{"compound": "gaseous Mo(dmae)⁺", "system": "quintet, cation of: (2-dimethylaminoethoxo)molybdenum", "method": "ωB97X-D3(BJ)", "Hirshfeld charge on the Mo atom [e]": 0.74, "Hirshfeld charge on the 2-dimethylaminoethoxo ligand [e]": 0.26, "Hirshfeld spin population on the Mo atom": 3.69, "Hirshfeld spin population on the 2-dimethylaminoethoxo ligand": 0.31}
{"compound": "gaseous Mo(NtBu)H⁻", "system": "triplet, anion of: (tert-butylimido)hydridomolybdenum", "method": "ωB97X-D3(BJ)", "remark": "a ground state's spin is unsure", "Hirshfeld charge on the Mo atom [e]": -0.18, "Hirshfeld charge on the tert-butylimido ligand [e]": -0.53, "Hirshfeld charge on the lone H on the central Mo [e]": -0.28, "Hirshfeld spin population on the Mo atom": 2.08, "Hirshfeld spin population on the tert-butylimido ligand": -0.09, "Hirshfeld spin population on the lone H on the central Mo": 0.01}
{"compound": "gaseous Mo(CO)3(PMe3)", "system": "name: tricarbonyl(trimethylphosphine)molybdenum", "method": "ωB97X-D3(BJ)", "Hirshfeld charge on the Mo atom [e]": 0.30, "least positive Hirshfeld charge on one carbonyl ligand [e]": -0.20, "most positive Hirshfeld charge on one carbonyl ligand [e]": -0.14, "Hirshfeld charge on the trimethylphosphine ligand [e]": 0.22}
{"compound": "gaseous MoCpF2⁻", "system": "triplet, anion of: (cyclopentadienyl)difluoromolybdenum", "method": "ωB97X-D3(BJ)", "Hirshfeld charge on the Mo atom [e]": 0.35, "Hirshfeld charge on the cyclopentadienyl ligand [e]": -0.52, "least positive Hirshfeld charge on one F atom [e]": -0.42, "most positive Hirshfeld charge on one F atom [e]": -0.41, "Hirshfeld spin population on the Mo atom": 1.58, "Hirshfeld spin population on the cyclopentadienyl ligand": 0.25}
{"compound": "gaseous Mo(CO)4(NMe3)", "system": "name: tetracarbonyl(trimethylamine)molybdenum", "method": "ωB97X-D3(BJ)", "Hirshfeld charge on the Mo atom [e]": 0.26, "least positive Hirshfeld charge on one carbonyl ligand [e]": -0.18, "most positive Hirshfeld charge on one carbonyl ligand [e]": -0.09, "Hirshfeld charge on the trimethylamine ligand [e]": 0.26}
{"compound": "gaseous MoOCl(OiPr)⁺", "system": "doublet, cation of: chloro(isopropoxo)oxomolybdenum", "method": "ωB97X-D3(BJ)", "Hirshfeld charge on the Mo atom [e]": 1.04, "Hirshfeld charge on the lone O on the central Mo [e]": -0.21, "Hirshfeld charge on the Cl atom [e]": -0.02, "Hirshfeld charge on the isopropoxo ligand [e]": 0.19, "Hirshfeld spin population on the Mo atom": 0.92, "Hirshfeld spin population on the lone O on the central Mo": 0.01}
{"compound": "gaseous MoPhF5", "system": "name: pentafluoro(phenyl)molybdenum", "method": "ωB97X-D3(BJ)", "Hirshfeld charge on the Mo atom [e]": 1.05, "Hirshfeld charge on the phenyl ligand [e]": 0.00, "least positive Hirshfeld charge on one F atom [e]": -0.22, "most positive Hirshfeld charge on one F atom [e]": -0.21}
{"compound": "gaseous Mo(NtBu)2(OH)⁻", "system": "singlet, anion of: bis(tert-butylimido)(hydroxo)molybdenum", "method": "ωB97X-D3(BJ)", "Hirshfeld charge on the Mo atom [e]": 0.33, "Hirshfeld charge on each tert-butylimido ligand [e]": -0.51, "Hirshfeld charge on the hydroxo ligand [e]": -0.32}
{"compound": "gaseous MoO2Br⁻", "system": "triplet, anion of: bromodioxomolybdenum", "method": "ωB97X-D3(BJ)", "remark": "a ground state's spin is unsure", "Hirshfeld charge on the Mo atom [e]": 0.47, "Hirshfeld charge on each O atom [e]": -0.52, "Hirshfeld charge on the Br atom [e]": -0.42, "Hirshfeld spin population on the Mo atom": 1.79, "Hirshfeld spin population on each O atom": 0.05, "Hirshfeld spin population on the Br atom": 0.10}
{"compound": "gaseous Mo(iPrCp)H", "system": "name: hydrido(isopropylcyclopentadienyl)molybdenum", "method": "ωB97X-D3(BJ)", "remark": "a ground state's spin is unsure", "Hirshfeld charge on the Mo atom [e]": 0.37, "Hirshfeld charge on the isopropylcyclopentadienyl ligand [e]": -0.13, "Hirshfeld charge on the lone H on the central Mo [e]": -0.24, "Hirshfeld spin population on the Mo atom": 1.78, "Hirshfeld spin population on the isopropylcyclopentadienyl ligand": 0.19, "Hirshfeld spin population on the lone H on the central Mo": 0.03}
{"compound": "gaseous MoClBr3⁺", "system": "doublet, cation of: tribromochloromolybdenum", "method": "ωB97X-D3(BJ)", "Hirshfeld charge on the Mo atom [e]": 0.65, "Hirshfeld charge on the Cl atom [e]": 0.04, "Hirshfeld charge on each Br atom [e]": 0.11, "Hirshfeld spin population on the Mo atom": 0.74, "Hirshfeld spin population on the Cl atom": 0.06, "Hirshfeld spin population on each Br atom": 0.06}
{"compound": "gaseous MoO2(Me-amd)⁺", "system": "singlet, cation of: (N,N'-dimethylacetamidinato)dioxomolybdenum", "method": "ωB97X-D3(BJ)", "Hirshfeld charge on the Mo atom [e]": 1.11, "Hirshfeld charge on each O atom [e]": -0.26, "Hirshfeld charge on the N,N'-dimethylacetamidinato ligand [e]": 0.42}
{"compound": "gaseous Mo(O)Me", "system": "name: methyloxomolybdenum", "method": "ωB97X-D3(BJ)", "Hirshfeld charge on the Mo atom [e]": 0.57, "Hirshfeld charge on the O atom [e]": -0.37, "Hirshfeld charge on the methyl ligand [e]": -0.21, "Hirshfeld spin population on the Mo atom": 2.90, "Hirshfeld spin population on the O atom": 0.02, "Hirshfeld spin population on the methyl ligand": 0.07}
{"compound": "gaseous Mo(NH2)2", "system": "name: diamidomolybdenum", "method": "ωB97X-D3(BJ)", "Hirshfeld charge on the Mo atom [e]": 0.42, "Hirshfeld charge on each amido ligand [e]": -0.21, "Hirshfeld spin population on the Mo atom": 3.81, "Hirshfeld spin population on each amido ligand": 0.09}
{"compound": "gaseous MoCp2(OMe)2⁺", "system": "doublet, cation of: bis(cyclopentadienyl)dimethoxomolybdenum", "method": "ωB97X-D3(BJ)", "Hirshfeld charge on the Mo atom [e]": 0.75, "Hirshfeld charge on each cyclopentadienyl ligand [e]": 0.28, "least positive Hirshfeld charge on one methoxo ligand [e]": -0.16, "most positive Hirshfeld charge on one methoxo ligand [e]": -0.15, "Hirshfeld spin population on the Mo atom": 0.72, "Hirshfeld spin population on each cyclopentadienyl ligand": 0.03}
{"compound": "gaseous Mo(allyl)3⁺", "system": "singlet, cation of: tris(allyl)molybdenum", "method": "ωB97X-D3(BJ)", "remark": "a ground state's spin is unsure", "Hirshfeld charge on the Mo atom [e]": 0.64, "least positive Hirshfeld charge on one allyl ligand [e]": 0.06, "most positive Hirshfeld charge on one allyl ligand [e]": 0.17}
{"compound": "gaseous MoCp(NO)⁺", "system": "doublet, cation of: (cyclopentadienyl)(nitrosyl)molybdenum", "method": "ωB97X-D3(BJ)", "Hirshfeld charge on the Mo atom [e]": 0.75, "Hirshfeld charge on the cyclopentadienyl ligand [e]": 0.32, "Hirshfeld charge on the nitrosyl ligand [e]": -0.07, "Hirshfeld spin population on the Mo atom": 1.58, "Hirshfeld spin population on the cyclopentadienyl ligand": 0.12, "Hirshfeld spin population on the nitrosyl ligand": -0.70}
{"compound": "gaseous Mo(iPrCp)⁻", "system": "septet, anion of: (isopropylcyclopentadienyl)molybdenum", "method": "ωB97X-D3(BJ)", "Hirshfeld charge on the Mo atom [e]": -0.39, "Hirshfeld charge on the isopropylcyclopentadienyl ligand [e]": -0.61, "Hirshfeld spin population on the Mo atom": 5.51, "Hirshfeld spin population on the isopropylcyclopentadienyl ligand": 0.49}
{"compound": "gaseous Mo(cod)(CO)2", "system": "name: dicarbonyl(1,5-cyclooctadiene)molybdenum", "method": "ωB97X-D3(BJ)", "Hirshfeld charge on the Mo atom [e]": 0.42, "Hirshfeld charge on the 1,5-cyclooctadiene ligand [e]": -0.10, "least positive Hirshfeld charge on one carbonyl ligand [e]": -0.18, "most positive Hirshfeld charge on one carbonyl ligand [e]": -0.13}
{"compound": "gaseous Mo(O)EtCl⁺", "system": "doublet, cation of: chloro(ethyl)oxomolybdenum", "method": "ωB97X-D3(BJ)", "Hirshfeld charge on the Mo atom [e]": 0.94, "Hirshfeld charge on the O atom [e]": -0.19, "Hirshfeld charge on the ethyl ligand [e]": 0.30, "Hirshfeld charge on the Cl atom [e]": -0.05, "Hirshfeld spin population on the Mo atom": 0.92, "Hirshfeld spin population on the O atom": -0.03}
{"compound": "gaseous MoCl2⁻", "system": "sextet, anion of: molybdenum dichloride", "method": "ωB97X-D3(BJ)", "Hirshfeld charge on the Mo atom [e]": 0.01, "Hirshfeld charge on each Cl atom [e]": -0.51, "Hirshfeld spin population on the Mo atom": 4.70, "Hirshfeld spin population on each Cl atom": 0.15}
{"compound": "gaseous MoO(acac)2⁻", "system": "quartet, anion of: bis(acetylacetonato)oxomolybdenum", "method": "ωB97X-D3(BJ)", "remark": "a ground state's spin is unsure", "Hirshfeld charge on the Mo atom [e]": 0.91, "Hirshfeld charge on the lone O on the central Mo [e]": -0.39, "Hirshfeld charge on each acetylacetonato ligand [e]": -0.76, "Hirshfeld spin population on the Mo atom": 0.92, "Hirshfeld spin population on the lone O on the central Mo": 0.00, "Hirshfeld spin population on each acetylacetonato ligand": 1.05}
{"compound": "gaseous MoPhCl5", "system": "name: pentachloro(phenyl)molybdenum", "method": "ωB97X-D3(BJ)", "Hirshfeld charge on the Mo atom [e]": 0.70, "Hirshfeld charge on the phenyl ligand [e]": -0.03, "least positive Hirshfeld charge on one Cl atom [e]": -0.16, "most positive Hirshfeld charge on one Cl atom [e]": -0.10}
{"compound": "gaseous Mo(NtBu)Br2⁺", "system": "doublet, cation of: dibromo(tert-butylimido)molybdenum", "method": "ωB97X-D3(BJ)", "Hirshfeld charge on the Mo atom [e]": 0.79, "Hirshfeld charge on the tert-butylimido ligand [e]": 0.20, "Hirshfeld charge on each Br atom [e]": 0.01, "Hirshfeld spin population on the Mo atom": 0.97, "Hirshfeld spin population on the tert-butylimido ligand": -0.07, "Hirshfeld spin population on each Br atom": 0.05}
{"compound": "gaseous MoCp2Me", "system": "name: bis(cyclopentadienyl)(methyl)molybdenum", "method": "ωB97X-D3(BJ)", "Hirshfeld charge on the Mo atom [e]": 0.41, "Hirshfeld charge on each cyclopentadienyl ligand [e]": -0.09, "Hirshfeld charge on the methyl ligand [e]": -0.24, "Hirshfeld spin population on the Mo atom": 0.79, "Hirshfeld spin population on each cyclopentadienyl ligand": 0.09, "Hirshfeld spin population on the methyl ligand": 0.03}
{"compound": "gaseous MoO2F2", "system": "name: difluorodioxomolybdenum", "method": "ωB97X-D3(BJ)", "Hirshfeld charge on the Mo atom [e]": 1.10, "Hirshfeld charge on each O atom [e]": -0.32, "Hirshfeld charge on each F atom [e]": -0.23}
{"compound": "gaseous MoO2Cl2(OH2)⁻", "system": "doublet, in loosely held pieces, anion of: aquadichlorodioxomolybdenum", "method": "ωB97X-D3(BJ)", "Hirshfeld charge on the Mo atom [e]": 0.66, "Hirshfeld charge on each Cl atom [e]": -0.35, "Hirshfeld spin population on the Mo atom": 0.78, "Hirshfeld spin population on each Cl atom": 0.08}
{"compound": "gaseous MoSF4", "system": "name: tetrafluorosulfidomolybdenum", "method": "ωB97X-D3(BJ)", "Hirshfeld charge on the Mo atom [e]": 0.95, "Hirshfeld charge on the S atom [e]": -0.06, "Hirshfeld charge on each F atom [e]": -0.22}
{"compound": "gaseous Mo(NtBu)F⁺", "system": "triplet, cation of: (tert-butylimido)fluoromolybdenum", "method": "ωB97X-D3(BJ)", "Hirshfeld charge on the Mo atom [e]": 1.04, "Hirshfeld charge on the tert-butylimido ligand [e]": 0.18, "Hirshfeld charge on the F atom [e]": -0.22, "Hirshfeld spin population on the Mo atom": 2.05, "Hirshfeld spin population on the tert-butylimido ligand": -0.14, "Hirshfeld spin population on the F atom": 0.09}
{"compound": "gaseous Mo(NMe2)2⁻", "system": "quartet, anion of: bis(dimethylamido)molybdenum", "method": "ωB97X-D3(BJ)", "Hirshfeld charge on the Mo atom [e]": -0.07, "Hirshfeld charge on each dimethylamido ligand [e]": -0.47, "Hirshfeld spin population on the Mo atom": 2.90, "Hirshfeld spin population on each dimethylamido ligand": 0.05}
{"compound": "gaseous MoCl5(NHMe)⁻", "system": "doublet, anion of: pentachloro(methylamido)molybdenum", "method": "ωB97X-D3(BJ)", "Hirshfeld charge on the Mo atom [e]": 0.63, "least positive Hirshfeld charge on one Cl atom [e]": -0.37, "most positive Hirshfeld charge on one Cl atom [e]": -0.27, "Hirshfeld charge on the methylamido ligand [e]": -0.11, "Hirshfeld spin population on the Mo atom": 0.90, "lowest Hirshfeld spin population on one Cl atom": 0.00}
{"compound": "gaseous MoCp(allyl)(CO)⁺", "system": "doublet, cation of: (allyl)(carbonyl)(cyclopentadienyl)molybdenum", "method": "ωB97X-D3(BJ)", "Hirshfeld charge on the Mo atom [e]": 0.54, "Hirshfeld charge on the cyclopentadienyl ligand [e]": 0.25, "Hirshfeld charge on the allyl ligand [e]": 0.13, "Hirshfeld charge on the carbonyl ligand [e]": 0.08, "Hirshfeld spin population on the Mo atom": 0.88, "Hirshfeld spin population on the cyclopentadienyl ligand": 0.07}